compound; system; theory; remark; result
antipolar orthorhombic (Pbca) Hf0.5Zr0.5O2 with Fe on 6.25% of the cation sites and compensating vacancies on 1.56% of the O sites; stress-free, one quasi-random Hf15Zr15Fe2O63 cell; HSE06 on r2SCAN+rVV10 geometries; not checked against measurements; theoretical energy band gap (counting any defect levels) 3.75 eV
amorphous SiOCN with 11% H (modelled as Si40O40N18C10H14); reaction Si-O + H2 → Si-H + H-O of one molecule with one Si-O bond, at one 1.66 Å bond picked for a low product, with the attacked Si bonded to 2 O, 1 N and 1 C, and the leaving O to 2 Si at an angle of 172° to the bond; r2SCAN+rVV10; "this method missed its lab check on reaction energies; the glass is a bond-switching model"; ΔrE relative to the infinitely separated molecule and glass, negative if exoergic 0.03 eV